Calculated properties

hydrogen interstitial defect in a-In-Sn-O, In/Sn = 5/1, average over sites; DD-PBE0 (remark: a learned potential made the glass; not checked against measurements; leaves out levels buried in the valence band, so may be too shallow; some of its traps are shallow in r2SCAN, and may ionise in a larger cell); filled Kohn-Sham defect level relative to the conduction band minimum (charge -1, as a hydroxyl beside two trapped electrons) -1.29 eV
MgZnO2 (Pmc2₁) with 6.25% Nb substitution for Zn (1.3×10²¹ cm⁻³), ordered-alloy model without spin-orbit coupling, periodic arrangement of neutral dopant atoms, undoped bulk r2SCAN cell dimensions; HSE06 on r2SCAN geometries (remark: this method missed its lab check); Fermi level above the valence band edge 4.828 eV; rise of the absorption edge 0.996 eV; optical effective mass of the electrons 0.490 m_e; unscreened plasma energy 1.93 eV
diffusion of In along the Σ11 (113)[1-10] symmetric tilt GB in fcc Ir; r2SCAN meta-GGA (remark: this method missed its lab check); energy of the substitutional In above the most stable state of In there 0.00 eV; energy of the pair of substitutional In and a vacancy on Ir sites above the most stable state of In there 0.58 eV
Mn at the Σ27 (115)[1-10] symmetric tilt grain boundary in fcc Cu, substituting for Cu, 1.0 solute atoms per nm²; r2SCAN meta-GGA (remark: may depend on the cell's size); Bader charge of the Mn solute 0.75 e; magnetic moment of the Mn solute 4.05 μB